Formula  Space group  System  Method  Remark  Result
HfNb3Ti2C6  C2/m  (100) surface, 19.9 Å film  AM05  doubtful: it includes the strain energy of another functional's geometry  surface energy σ 1.81 J m⁻²
Hf3ZrMo2N6  No. 146  -  SevenNet-0 (machine-learned potential)  -  bulk modulus K 247 GPa